Simulation summary

A Ga atom (bonded to 4 O; 2.92 Å from the defect) at interstitial H (charge -1; as a hydroxyl; nearest metals Zn at 2.5 Å, In at 2.7 Å, In at 2.7 Å, Ga at 2.9 Å and Ga at 3.6 Å) in amorphous InGaZnO4 of low density (4.75 g/cm³) was studied in r²SCAN (remark: such values missed their lab check; a learned potential made the glass; it may ionize in a larger cell; metals trap two of the electrons, and in HSE06 such forms are almost never as stable as charge +1), where its ⁷¹Ga quadrupole coupling constant (C_Q) equals 23.2 MHz and its asymmetry parameter η of the electric field gradient tensor equals 0.63.